DFT results

PBEsol ΔSCF on r2SCAN+rVV10 geometries run on amorphous SiO2 after drying, with 1.4 free OH/nm² and exposed, strained Si centers, C atom (bonded to H, C and N; one of 2 alike) of intact adsorbed imidazole, θ = 0.69 nm⁻² (remark: its lab check passed, but had no case like this; one small patch, and a learned potential made the glass; the surface is metastable, as it has a lower form) finished: C 1s binding energy (referenced to the vacuum level of the adsorbate-free surface, calibrated to one measured line) = 292.65 eV